Simulation summary

We ran r2SCAN on HSE06 geometries on the C_N–C_Si complex in β-silicon nitride (P6_3/m, hexagonal) (charge +2, spin 1/2, on the N site with 3 Si at a mean 1.73 Å, about Cs symmetry, nucleus: N with 1 C at 1.36 Å and 2 Si at 1.80 to 1.86 Å, 2.4 Å from the atom with the most spin, mean of 2 alike) and found that its quadrupole coupling eQVzz/h of ¹⁴N is 2.50 MHz and its net spin on the atom (in its Voronoi cell) is 0.024 electrons.